Simulation summary

Ge in Si(001) at +2% strain under H at Δμ = −0.115 eV
functional: DFT-r2SCAN
surface free energy γs: 0.404 J m⁻²
clearing potential Δμ_clear: -1.07 eV
margin to a phase boundary: 0.077 eV